[DFT (r2SCAN)] Zn3PdTi8 (space group P4/mmm): stiffness coefficient c11 = 202 GPa, stiffness coefficient c12 = 70.2 GPa, stiffness coefficient c13 = 116 GPa, stiffness coefficient c33 = 146 GPa, stiffness coefficient c44 = 112 GPa, stiffness coefficient c66 = 55.3 GPa
[DFT (r2SCAN)] NpPO4F (space group P2_1/c): stiffness coefficient c46 = 0.3 GPa
[r²SCAN+rVV10] Y4SiAsTe2 (space group P2/m): stiffness coefficient c11 = 132 GPa, stiffness coefficient c12 = 35.0 GPa, stiffness coefficient c13 = 47.7 GPa, stiffness coefficient c22 = 131 GPa, stiffness coefficient c23 = 47.9 GPa, stiffness coefficient c33 = 115 GPa
[r²SCAN+U] MoGaO3 (space group C2/c): stiffness coefficient c46 = -14.1 GPa
[r²SCAN+U] GaNiZnO4 (space group C2/c): stiffness coefficient c44 = 101 GPa, stiffness coefficient c55 = 99.4 GPa, stiffness coefficient c66 = 115 GPa, stiffness coefficient c15 = -5.4 GPa, stiffness coefficient c25 = 4.9 GPa, stiffness coefficient c35 = -4.4 GPa
[DFT (r2SCAN)] GaBiF6 (space group R-3): stiffness coefficient c11 = 41.1 GPa, stiffness coefficient c12 = -7.3 GPa, stiffness coefficient c13 = 19.2 GPa, stiffness coefficient c33 = 65.4 GPa, stiffness coefficient c44 = 39.5 GPa, stiffness coefficient c14 = -18.0 GPa
[DFT (r2SCAN)] Ru5Si3 (space group P6_3/mcm): stiffness coefficient c11 = 468 GPa, stiffness coefficient c12 = 185 GPa, stiffness coefficient c13 = 150 GPa, stiffness coefficient c33 = 398 GPa, stiffness coefficient c44 = 83.0 GPa
[DFT (r2SCAN)] Hf4CuZn (space group P4/mmm): stiffness coefficient c11 = 203 GPa, stiffness coefficient c12 = 68.9 GPa, stiffness coefficient c13 = 99.5 GPa, stiffness coefficient c33 = 165 GPa, stiffness coefficient c44 = 88.7 GPa, stiffness coefficient c66 = 52.0 GPa
[DFT (r2SCAN)] Zn11CuY (space group C2/m): stiffness coefficient c11 = 140 GPa, stiffness coefficient c12 = 70.6 GPa, stiffness coefficient c13 = 66.3 GPa, stiffness coefficient c22 = 171 GPa, stiffness coefficient c23 = 67.2 GPa, stiffness coefficient c33 = 170 GPa
[DFT (r2SCAN)] Sc8P3NS3 (space group R-3m): stiffness coefficient c11 = 187 GPa, stiffness coefficient c12 = 48.1 GPa, stiffness coefficient c13 = 59.2 GPa, stiffness coefficient c33 = 161 GPa, stiffness coefficient c44 = 80.0 GPa, stiffness coefficient c14 = -18.8 GPa
[DFT (r2SCAN)] Sn2TiCa2O8 (space group C2/m): stiffness coefficient c46 = -5.2 GPa
[r²SCAN+U] Ba2Ni3O8 (space group C2/m): stiffness coefficient c46 = 1.7 GPa
[DFT (r2SCAN)] Rh5YAs2 (space group Immm): stiffness coefficient c11 = 244 GPa, stiffness coefficient c12 = 123 GPa, stiffness coefficient c13 = 137 GPa, stiffness coefficient c22 = 362 GPa, stiffness coefficient c23 = 165 GPa, stiffness coefficient c33 = 251 GPa
[DFT (r2SCAN)] Sc5SiTe4 (space group I4/m): stiffness coefficient c11 = 119 GPa, stiffness coefficient c12 = 34.7 GPa, stiffness coefficient c13 = 27.0 GPa, stiffness coefficient c33 = 164 GPa, stiffness coefficient c44 = 30.6 GPa, stiffness coefficient c66 = 33.6 GPa
[r²SCAN+rVV10] C4H5N3I2 (space group P-1): stiffness coefficient c11 = 51.8 GPa, stiffness coefficient c12 = 8.1 GPa, stiffness coefficient c13 = 3.2 GPa, stiffness coefficient c22 = 25.9 GPa, stiffness coefficient c23 = 4.1 GPa, stiffness coefficient c33 = 17.0 GPa
[DFT (r2SCAN)] GaFeVC (space group P-3m1): stiffness coefficient c11 = 326 GPa, stiffness coefficient c12 = 93.1 GPa, stiffness coefficient c13 = 121 GPa, stiffness coefficient c33 = 321 GPa, stiffness coefficient c44 = 125 GPa, stiffness coefficient c14 = -6.0 GPa
[r²SCAN+rVV10] Nb2CSe2 (space group R-3m): stiffness coefficient c11 = 258 GPa, stiffness coefficient c12 = 52.3 GPa, stiffness coefficient c13 = 22.9 GPa, stiffness coefficient c33 = 56.6 GPa, stiffness coefficient c44 = 12.2 GPa, stiffness coefficient c14 = -4.6 GPa
[DFT (r2SCAN)] MoCu2O5 (space group C2/m): stiffness coefficient c46 = 17.4 GPa
[DFT (r2SCAN)] In11Mg (space group P4/mmm) (remark: elastically unstable): stiffness coefficient c11 = 50.3 GPa, stiffness coefficient c12 = 40.7 GPa, stiffness coefficient c13 = 41.0 GPa, stiffness coefficient c33 = 44.5 GPa, stiffness coefficient c44 = -1.9 GPa, stiffness coefficient c66 = 16.6 GPa
[r²SCAN+U] Mn9Zn2O13 (space group P-1): stiffness coefficient c44 = 65.0 GPa, stiffness coefficient c55 = 16.1 GPa, stiffness coefficient c66 = 53.8 GPa, stiffness coefficient c14 = -2.7 GPa, stiffness coefficient c15 = 2.4 GPa, stiffness coefficient c16 = -46.6 GPa
[r²SCAN+rVV10] RhSe4 (space group P2_1/c): stiffness coefficient c44 = 32.4 GPa, stiffness coefficient c55 = 7.4 GPa, stiffness coefficient c66 = 6.7 GPa, stiffness coefficient c15 = 2.3 GPa, stiffness coefficient c25 = 0.8 GPa, stiffness coefficient c35 = 0.7 GPa
[DFT (r2SCAN)] ScZrMnSi2 (space group C2/m): stiffness coefficient c11 = 221 GPa, stiffness coefficient c12 = 73.1 GPa, stiffness coefficient c13 = 51.6 GPa, stiffness coefficient c22 = 215 GPa, stiffness coefficient c23 = 69.4 GPa, stiffness coefficient c33 = 248 GPa
[DFT (r2SCAN)] Rb2Sb4O11 (space group C2/m): stiffness coefficient c11 = 142 GPa, stiffness coefficient c12 = 47.5 GPa, stiffness coefficient c13 = 54.8 GPa, stiffness coefficient c22 = 172 GPa, stiffness coefficient c23 = 43.8 GPa, stiffness coefficient c33 = 169 GPa
[r²SCAN+rVV10] C16H26B2N2O8 (space group P1): stiffness coefficient c24 = 1.2 GPa, stiffness coefficient c25 = -0.6 GPa, stiffness coefficient c26 = -1.5 GPa, stiffness coefficient c34 = -8.7 GPa, stiffness coefficient c35 = -10.7 GPa, stiffness coefficient c36 = 3.6 GPa